Crystal  Symmetry  Functional  Bulk modulus B0 [GPa]  experiment
ordered Sn₀.₄Ge₀.₆Se₀.₂Te₀.₈  Cm, No. 8  PET-OMAD-S (machine-learned potential)  37  -
Pd  Fm-3m  PBE  170  bulk modulus = 180.8 GPa (300 K)